Computed values

formula	system	method	remark	total electron-impact ionization cross section at the peak [Å²]	peak position of the electron-impact ionization cross section [eV]
gaseous TiCp(OH)	name: (cyclopentadienyl)(hydroxo)titanium	binary-encounter-Bethe (BEB) theory on Hartree-Fock orbitals with an ωB97M-V threshold	not checked against measurements; Hartree-Fock's electronic state may differ from DFT's	16.3	76